Compound	Space group	Case	Method	Remark	Result
Bi2Ca3MnO9	No. 164	-	CHGNet 0.3.0 (machine-learned potential)	-	average volume per atom 14 Å³/atom
AlC2Nb6Sn	No. 225	-	MACE-MPA-0 (machine-learned potential)	-	formation enthalpy -0.3 eV/atom
SeTeZr	No. 24	uniaxial strain ε = -0.5% along [010]	M06-2X	-	theoretical direct band gap 4.169 eV; optical transition energy (median) 6.874 eV
Al7Pt5Rh2	No. 65	-	DFT (r2SCAN)	-	density of electronic states g(E) within roughly 0.4 eV on either side of the Fermi level 0.369 states/eV per atom
CeHgNi	No. 189	-	hybrid DFT (HSE06)	-	formation enthalpy -0.4 eV/atom
O3SnSr	No. 74	ε_biax = +2% in the (100) plane	WC	doubtful	directional harmonic mean hole mass ⟨1/mh*⟩⁻¹ 1.588 m_e
Pd2RuSi4W2	No. 156	-	r²SCAN+rVV10	-	average volume per atom 16 Å³/atom
NTe	Cmcm	started as P21/c	LDA (VWN)	-	density of electronic states g(E) within roughly 0.4 eV on either side of the Fermi level 0.225 states/eV per atom
GeMn2	No. 194	AFM, alternating (11-20) planes	optB88-vdW	-	average volume per atom 13 Å³/atom
Al5As2N3	No. 8	-	r²SCAN+D3(BJ)	doubtful: it includes the strain energy of another functional's geometry	formation enthalpy -1.0 eV/atom
O6Sr3W	No. 12	-	MVS	-	directional harmonic mean hole mass ⟨1/mh*⟩⁻¹ 2.569 m_e
PbSiCl6	Fm-3m	-	hybrid DFT (HSE06)	-	calculated density 2.831 g/cm3; average distance from each atom to its closest neighbor 2.296 Å; lattice parameter along the a axis 10.17 Å; ⟨dNN⟩ (Pb site, 6-fold coordination) 2.870 Å